First-principles data

Zr₄MoC₅ (R3̄m) / r2SCAN / shear strain at peak stress 19 % / τ_ideal on (001) along [100] 27.4 GPa
Mn₃N (112̄2) (P6₃22) / r2SCAN / work function Φ 3.67 eV